DFT results

PBEsol gives CaAg2 (P6/mmm) an elastic constant C13 of 33.62 GPa, an elastic constant C33 of 42.67 GPa, an elastic constant C44 of 20.12 GPa, a Poisson's ratio (Hill) of 0.335, a vL (polycrystal) of 3.457 km/s and a S-wave velocity of the polycrystalline material of 1.722 km/s.